Q: What does LAK give for stishovite (SiO2) [P42/mnm]?
A: The m_e* is 0.44 m_e.
In the lab, SiO2 (amorphous) shows an electron mass of 0.5 m_e (film, tunnelling effective mass, thermally grown thin oxide, Fowler-Nordheim tunnelling).

Task: estimate the PBE result for KLaSn₂O₆ [Amm2, orthorhombic].
Answer: m_e* 0.19 m_e

Q: What does GLLB-SC give for CaCdZnS₃ [P3m1, trigonal]?
A: The m_e* is 0.22 m_e.

Q: What does LDA+SOC give for Li₂ZrTeO₆ [R3, rhombohedral] (+1.6% biaxial strain in the (0001) plane, other dimensions held)?
A: The m_e* is 0.78 m_e.

Task: estimate the LDA result for Ga₂AlP₃ [I4̄m2, tetragonal] (on the lattice of Ga2AlAs3).
Answer: m_e* 0.09 m_e

Task: estimate the mBJ result for YSc₂N₃ [P3̄m1, trigonal].
Answer: m_e* 0.32 m_e

Task: estimate the r2SCAN result for a free-standing 2D crystal of Sn₃Se₄S₂ (+1% uniaxial strain in its plane, at right angles to a shortest lattice vector).
Answer: m_e* 0.35 m_e

Q: What does r2SCAN give for GaInO₃ [R3m, rhombohedral]?
A: The m_e* is 0.16 m_e.

Task: estimate the AM05 result for ordered Sn₀.₂₅Si₀.₇₅O₂ [P3m1, trigonal].
Answer: m_e* 1.02 m_e

Task: estimate the GFN1-xTB (tight binding) result for AlB₅P₆ [Cm, monoclinic] (-1.6% uniaxial strain along [100]).
Answer: m_e* 0.47 m_e

Task: estimate the mBJ result for tantala (Ta₂O₅) [Cmmm, orthorhombic] (-0.5% biaxial strain in the (001) plane) (remark: doubtful).
Answer: m_e* 0.54 m_e

Q: What does PBE give for Sb₄GaVO₁₀ [Cm, monoclinic] (remark: doubtful)?
A: The m_e* is 3.29 m_e.

Q: What does PBEsol give for CdHgPBr [Pmm2, orthorhombic] (at 6 GPa)?
A: The m_e* is 0.17 m_e.

Q: What does WC give for KYTi₂O₆ [P4/mmm, tetragonal] (on the lattice of KYHf2O6) (remark: doubtful)?
A: The m_e* is 0.63 m_e.

Q: What does PBE give for yttrium tantalate (YTaO₄) [P4̄m2, tetragonal] (remark: doubtful)?
A: The m_e* is 0.70 m_e.

Q: What does WC give for CaAl₂HfO₆ [Imm2, orthorhombic]?
A: The m_e* is 1.09 m_e.

Q: What does PBE give for lithium hexafluorophosphate (LiPF₆) [R3̄, rhombohedral] (+2% biaxial strain in the (0001) plane)?
A: The m_e* is 0.84 m_e.

Q: What does PBE give for SrPbZrTiO₆ [F4̄3m, cubic] (+2.4% biaxial strain in the (001) plane) (remark: doubtful)?
A: The m_e* is 0.75 m_e.

Task: estimate the PBEsol result for YGaAlN₃ [C2/m, monoclinic] (on the lattice of YScAlN3) (remark: doubtful).
Answer: m_e* 0.45 m_e

Q: What does PBEsol+D3(BJ) give for clinocervantite (diantimony tetroxide) (+0.8% uniaxial strain along [001])?
A: The m_e* is 0.77 m_e.

Task: estimate the rev-vdW-DF2 result for WMo₂S₄Se₂ [P3m1, trigonal] (+2.25% uniaxial strain along [1-100]).
Answer: m_e* 0.63 m_e

Task: estimate the PBEsol result for In₃GaAl₂P₆ [P3m1, trigonal] (+1.12% shear strain between [11-20] and [0001]).
Answer: m_e* 0.13 m_e

Task: estimate the r2SCAN result for K2NiF4-type strontium orthostannate [I4/mmm, tetragonal] (-2% biaxial strain in the (001) plane).
Answer: m_e* 0.36 m_e

Task: estimate the r2SCAN result for ZnPbSeTe [P3m1].
Answer: m_e* 0.42 m_e

Q: What does PBEsol give for Zn₂Sn₂P₃As [C2, monoclinic] (-1% biaxial strain in the (010) plane)?
A: The m_e* is 0.05 m_e.

Q: What does PBEsol give for LuGa₂AlO₆ [R3, rhombohedral]?
A: The m_e* is 0.31 m_e.

Q: What does r2SCAN give for CsCl-type cesium iodide (at 4 GPa)?
A: The m_e* is 0.44 m_e.
Measurements on CsI (CsCl type, Pm-3m) at ambient pressure find an electron mass of 0.96 m_e (polaron mass).

Task: estimate the PBEsol result for BST50 (BaSrTi₂O₆) [P4mm, tetragonal] (+3% biaxial strain in the (001) plane, other dimensions held).
Answer: m_e* 0.62 m_e

Task: estimate the rev-vdW-DF2 result for Ge8SSe7 [Pm] (+3% biaxial strain in the (001) plane, other dimensions held).
Answer: m_e* 0.26 m_e

Task: estimate the TPSS result for ScInAl₂O₆ [P3̄m1, trigonal] (at 6 GPa).
Answer: m_e* 0.44 m_e

Q: What does GLLB-SC give for Pb₂SbBr [P3m1, trigonal] (+1.5% biaxial strain in the (0001) plane, other dimensions held)?
A: The m_e* is 0.38 m_e.

Task: estimate the r2SCAN result for ordered Mo₀.₂₅W₀.₇₅Te₂ [Imm2, orthorhombic] (-0.75% uniaxial strain along [001]) (remark: doubtful: the k-points may have missed a band edge, or a crossing of bands).
Answer: m_e* 0.44 m_e